GGA-PBEsol run on Tl4MnSnF12 (R-3m), -1% biaxial strain in the (0001) plane finished: theoretical band gap = 2.08 eV
DD-r2SCANH run on C10H2CuF12O4 (P-1), at 1 GPa finished: theoretical band gap = 5.81 eV